DFT results

1. Cu₂O (space group Pn-3m), H in an interstitial position, charge 0, D2d symmetry: HSE06 at r2SCAN's lattice mean H–Cu distance (defect H to 4 Cu neighbours) 1.816 angstrom